ordered GeS0.2Te0.8 (Cm), (010) surface plane, 6.1-Å-thick slab
functional: PBEsol
electron affinity: 4.2 eV

TiNbC2 (R-3m)
functional: r2SCAN
density of states within about 0.2 eV of the Fermi level: 0.300 states/eV per atom
mean Fermi velocity: 6.516 10⁵ m/s

La2Zn6Ge3 (P-62m)
functional: vdW-DF2
density of states within about 0.4 eV of the Fermi level: 0.265 states/eV per atom

ordered BaMo0.5W0.5O4 (I-4)
functional: r2SCAN
computed band gap: 4.6 eV

TaSiC2 (P63mc), substitutional Al impurity at the Si site (Al_{Si}), 1 in every 8 substituted
functional: PBE
lattice constant a: 3.237 Å
lattice constant c: 11.05 Å
mean distance from the doped site to its 4 nearest neighbours: 2.041 Å
change in volume per atom: 0.858 %

RuNi (P4/mmm), (101) surface plane, 4.2-Å-thick slab
functional: SevenNet-0 (machine-learned potential)
surface energy: 1.8 J/m²

WSiC2 (P3m1), (11-20) surface plane, 4.6-Å-thick slab
functional: PBEsol
work function: 4.5 eV

ordered Sn0.5Ge0.5Se2 (P2/m)
functional: PBE+D3(BJ)
mean spacing of the layers: 5.921 Å